Q: What does WC give for Sc substituting for Y in Y3Ni2AuIn3 [P31m] (1 in 9)?
A: The near-Fermi-level density of states (DOS, window half-width ≈ 0.4 eV) is 0.626 states/eV per atom.